Computed values

Q: What does HSE06 give for rhombohedral Cu3AgO2 (R-3m, No. 166)?
A: The calculated largest spacing between adjacent energy levels near the Fermi level is 1.915 eV and the calculated HOMO-LUMO gap is 1.915 eV.

Task: estimate the PBEsol result for the (010) surface of monoclinic ordered In0.75Ga0.25P0.5As0.5 (Cm, No. 8) (slab thickness = 10.4 Å).
Answer: ionization energy 5.05 eV